Simulation summary

a-InGaZnO4 (low density, 5.24 g/cc), Ga atom (neighbours O at 1.81, 1.83 and 1.85 Å; H at 1.64 Å; nearest metal Zn at 2.74 Å; 1.64 Å from the defect) at an O vacancy holding one H (charge -1; as H on metal; the missing O was bonded to 2 Ga and 1 Zn; nearest metals Ga at 1.8 Å, Ga at 1.9 Å, Zn at 2.4 Å, Zn at 3.1 Å and Zn at 3.3 Å) | r²SCAN (remark: not checked against measurements; a learned potential made the glass; metals trap two of the electrons, and in HSE06 such forms are almost never as stable as charge +1; without the cell's charged background, about 0.2 eV higher per unit of positive charge; with the core hole its sign may differ) | ΔEB(Ga 1s, initial state) with respect to the pristine-film Ga average: 0.36 eV | change in the atom's initial-state Ga 1s binding energy on introducing the defect: 0.69 eV